Calculated properties

Task: estimate the HSE06 ΔSCF result for a Hf atom (bonded to 8 O at 2.05 to 2.60 Å; 3.3 Å from the defect's centre; 1.4 Å into the monoclinic HfO2 from the interface) at an O vacancy with added N (charge +2; spin moment 1 μB; 0.3 Å into the amorphous SiO2 from the interface) in a stack of monoclinic HfO2(001) on amorphous SiO2 (remark: atoms' shifts narrowly missed their lab check; one small model of the interface; the mean of any spin-split line; includes a wider rearrangement of the stack; atoms move off their sites; the frozen core made Hf's shifts 21% too large in test molecules).
Answer: core-level Hf 4f binding-energy shift (relative to the mean line inside the monoclinic HfO2 without the defect) 1.09 eV